Computed values

At the r2SCAN on PBEsol geometries level, Si randomly substituted for Ta in TaN (tantalum mononitride) in Fm3̄m (12.0 defects per 100 lattice sites, i.e. 24% of the Ta sublattice) (remark: the perfect host distorts too; many defects may have changed form on relaxing) shows an approximate relative contribution of tantalum to the PDOS at EF of 85 %, an approximate relative contribution of nitrogen to the PDOS at EF of 13 % and an approximate relative contribution of silicon to the PDOS at EF of 3 %.

At the r²SCAN level, the shifted antiphase boundary on (110) in ZnTe in F-43m (after sliding sideways from the ideal structure, repeated every 30 Å) (remark: not checked against measurements; a shift away from the gap comes only from the repetition) shows a theoretical band gap reduction of 0.032 eV, a VBM shift relative to the perfect crystal of 0.066 eV and a conduction-band-edge shift with respect to the defect-free crystal, ΔE_CBM of 0.034 eV.

According to r2SCAN + T-matrix and Boltzmann transport, Cr substituting for Si (Cr_Si) in 4H-silicon carbide (4H structure, hexagonal Si lattice site, charge-neutral, spin moment 2 μB, orientation-averaged) (remark: this method missed its lab check; leaves out scattering by the defect's spin or reorientation) has a defect concentration for a 10% reduction in lattice thermal conductivity at room temperature of 7.8e+18 cm^-3 and a defect concentration for a 50% reduction in lattice thermal conductivity at room temperature of 1.7e+20 cm^-3.

According to HSE, an Au substitutional adjacent to an interstitial C atom (Au_Si–Cᵢ) in Si (silicon) (charge 0, spin 3/2, about Cs symmetry, nucleus: Si with 1 C at 1.83 Å, 3 Si at 2.32 to 2.50 Å and 1 Au at 2.48 Å, 1.83 Å from the atom with the most spin) (remark: a state with opposed spins is lower; the ground state is unsure) has a net spin within the atom's Voronoi cell of 0.151 electrons, a PAW-sphere s spin population of the atom of -0.004 electrons, an integrated p spin density inside the atomic PAW sphere of 0.040 electrons and an atomic d spin population ρd (PAW sphere) of 0.021 electrons.

At the optB88-vdW//rev-vdW-DF2 level, adsorbed CH₂CCCCH on Co/Si-terminated CoSi₂(110) (remark: the same calculation in rev-vdW-DF2 missed its lab check) shows a formation energy ΔEf with respect to gaseous CH₄ and H₂ of 6.37 eV.

According to LAK + defect scattering theory, a Ca substitutional (Ca_Ta) in Ta (tantalum metal) in Im3̄m has a residual resistivity increase per at.% of defects, dilute limit of 7.35 μΩ cm per at.%.

According to GGA-PBEsol, CsCl-type PdIn (remark: not checked against measurements) has a squared intraband plasma frequency in energy units, ħ²ω_p² of 60.7 eV².

At the r2SCAN-D4//ωB97X-D3(BJ) level, the dissociation of CF₂ClBr into CF₂Br and Cl in the gas phase (remark: not checked against measurements) shows a bond cleavage energy at 0 K of 3.29 eV.

According to HSE06 on r2SCAN geometries, an O atom (bonded to 2 In and 1 Ga; 3.45 Å from the defect) at interstitial H (charge +1; as a hydroxyl; nearest metals Ga at 2.4 Å, In at 2.7 Å, In at 2.7 Å, Ga at 3.0 Å and Zn at 3.3 Å) in amorphous mixed oxide of indium, gallium and zinc in the atomic proportions 1:3:2 (remark: such values missed their lab check; a learned potential made the glass; the sign means little, as η is near 1) has a C_Q (e²qQ/h) of ¹⁷O of 3.89 MHz.

At the unimolecular rate theory on ωB97M(2)//PBE0-D3(BJ) level, gaseous SiCl2F2 (partial pressure 10 Pa in 100 Pa of N₂) (remark: the same calculation in ωB97M-V missed its lab check on main-group rates) shows an upper-limit log10 k_tot (k_tot in s⁻¹), single-step unimolecular dissociation, all channels, 100 °C of -50.0, an upper-limit log10 k_tot (k_tot in s⁻¹), single-step unimolecular dissociation, all channels, 200 °C of -36.1, an upper-limit log10 k_tot (k_tot in s⁻¹), single-step unimolecular dissociation, all channels, 300 °C of -27.1 and an upper-limit log10 k_tot (k_tot in s⁻¹), single-step unimolecular dissociation, all channels, 400 °C of -21.0.

According to r2SCAN-D4//ωB97X-D3(BJ), electron-impact cracking of PH(NH₂) gas to P(NH₂)⁺ + H + 2e⁻ (remark: not checked against measurements; a structure keeps a stray imaginary mode) has a thermodynamic energy threshold E_thr at 0 K of 10.77 eV.

According to scalar-relativistic r2SCAN, the He–Pb pair (neutral atoms, isolated) (best candidate found for the electronic ground state) has an E(next) − E(lowest) for the electron configurations found at R = 0.1 Å of 0.43 eV, an E(next) − E(lowest) for the electron configurations found at R = 0.125 Å of 0.56 eV, an E(next) − E(lowest) for the electron configurations found at R = 0.15 Å of 0.69 eV, an E(next) − E(lowest) for the electron configurations found at R = 0.2 Å of 0.77 eV, an E(next) − E(lowest) for the electron configurations found at R = 0.25 Å of 0.88 eV and an E(next) − E(lowest) for the electron configurations found at R = 2.2 Å of 0.90 eV.

According to RPBE ΔSCF on r2SCAN+rVV10 geometries, a surface Ru atom (bonded to O and 9 Ru, and to C of the adsorbate; 1.0 Å below the adsorbate-free surface's top heavy atom; one of 2 alike) beside intact adsorbed RuCpEt(CO)2 on Ru(0001) with a quarter monolayer of atomic oxygen adsorbed at hcp hollows in a (2×2) arrangement (adsorption density 0.99 nm⁻²) (remark: its lab check passed, but had no case like this; at best metastable, as a reacted form is lower) has a Ru 3d5/2 BE (vs. EF, one-point calibration to experiment) of 280.13 eV and a Ru 3d5/2 BE shift from the substrate signal of 0.14 eV.

At the rev-vdW-DF2 level, Si(CH₃)₂ on Ir(111) (remark: this method missed its lab check) shows a formation energy relative to CH₄(g), SiH₄(g) and H₂(g) of -1.47 eV.

According to r2SCAN+rVV10//rev-vdW-DF2, the reaction SiHI* → SiI* + H* on Si-terminated Mo5Si3(110) (remark: not checked against measurements) has a surface reaction energy ΔE, each adsorbate in its own cell of -0.31 eV.

At the RPBE//rev-vdW-DF2 level, the (101̄1) surface plane of Pd₂Si (palladium silicide) in P6̄2m (outer planes as cut: Pd/Pd/Pd/Si at depths of 0.0/0.3/0.8/1.0 Å) (remark: not checked against measurements) shows a vacuum work function of 4.4 eV. As measured, Pd2Si (P-62m) has a work function of 5.1 eV (approximate mid-value of reported values).

According to r2SCAN ΔSCF on r2SCAN+rVV10 geometries, a Si atom (in C2H6ClSi; bonded to 2 C and Cl, and to Si of the surface) of reacted SiMe2Cl2 (split into C2H6ClSi (on Ni and Si) and Cl (on Si)) on bare NiSi(010), in the setting Pnma, whose b is the shortest axis (coverage 0.89 per nm²) (remark: its lab check passed, but had no case like this; the thin slab distorts; the surface is metastable, as it has a lower form; other products may be lower) has a Si 2p3/2 BE (vs. EF, one-point calibration to experiment) of 100.62 eV, a Si 2p3/2 BE shift from the substrate signal of 1.05 eV, an initial-state contribution to the Si 2p3/2 core-level shift relative to the substrate peak of -0.01 eV and a Si 2p3/2 XPS shift due to final-state effects, measured from the substrate's own peak of 1.06 eV.

At the rev-vdW-DF2//r2SCAN+rVV10 level, a rearranged form of bare monoclinic HfO2(001), after replacing 8.5 O per nm² by S (surface unit cell of 1.05 nm²) (remark: a rebuilt layer, which a real surface needn't reach) shows a ΔE_vac vs. the unmodified surface (referenced to the potential deep in the slab) of 0.77 eV.

At the r2SCAN-D4//ωB97X-D3(BJ) level, the gas-phase ion-pair formation e⁻ + Mo(CO)4(PMe3) → Mo(CO)3(PMe3)⁻ + CO⁺ + e⁻ (remark: not checked against measurements) shows a thermodynamic energy threshold E_thr at 0 K of 14.50 eV.

According to rev-vdW-DF2, the N-on-Se substitutional defect in suspended monolayer 2H-WSe₂ subjected to 4% equibiaxial tension (remark: a lower bound, as the guest's own compounds aren't counted; not checked against measurements) has an E^f(q = 0) at the W-rich limit, N chemical potential set by gaseous N₂ of 0.69 eV and an E^f(q = 0) at the Se-rich limit, N chemical potential set by gaseous N₂ of 1.37 eV.

According to harmonic transition-state theory on optB88-vdW//rev-vdW-DF2, the reaction TiF4* + Si* → TiF3* + SiF* on Si-terminated C54-TiSi2(111) precovered with 8.8 Si per nm² (1.36 nm² surface supercell) (remark: the same calculation in rev-vdW-DF2 missed its lab check on clean surfaces' barriers; the barrier may be too low, as DFT didn't follow the whole path; DFT didn't follow the whole path) has a common logarithm of the rate constant of the forward reaction in s⁻¹ per site, at 200 °C and unit coverages of 9.7, a common logarithm of the rate constant of the forward reaction in s⁻¹ per site, at 300 °C and unit coverages of 10.1, a common logarithm of the rate constant of the forward reaction in s⁻¹ per site, at 400 °C and unit coverages of 10.4 and a log10 of the backward rate constant in site⁻¹ s⁻¹ at 300 °C and unit coverages of 9.6.

According to optB88-vdW//rev-vdW-DF2, HCOOH adsorbed on Rh(111) precovered with 1.9 (Cp) per nm² (1.57 nm² cell) (remark: the same calculation in rev-vdW-DF2 missed its lab check on clean surfaces; an adsorbed state may be short-lived; the clean surface's cell may differ in width) has a ΔΔE_ads vs. clean surface (positive = weaker binding) of 0.05 eV.

At the RPBE on r2SCAN geometries level, substitutional B on the Ta site in amorphous TaN (averaged over sites) (remark: not checked against measurements; a learned potential made the glass) shows an energy of substitution with B and Ta chemical potentials taken from the bulk elements of 1.38 eV.

According to rev-vdW-DF2, CO adsorbed on TiN(111) terminated by a complete O layer on the sites of the next N layer (adsorbed as the whole molecule, 1.08 per square nanometre) (remark: not checked against measurements; an idealized termination) has a ΔE_ads (negative means binding) of -0.11 eV.